formula & symmetry & system & theory & calculated minimum direct energy gap [eV] \\
\hline
barium strontium titanium oxide (BaSr₂Ti₃O₉) & No. 123 & - & HSE06 hybrid DFT & 3.547 \\
Ge₂N₂O & No. 36 & keeping the Ti₂N₂O lattice & HSE06 hybrid DFT & 2.735 \\